First-principles data

Compound & Space group & Case & Functional & Remark & Electron work function [eV] \\
\hline
Heusler TiFe2Sn & - & (110) slab, 8.4 Å film & DFT-r2SCAN & doubtful & 4.39 \\
HfSnSe4 & P2/m & sheet, 1 layer & DFT (LDA) & doubtful & 6.04 \\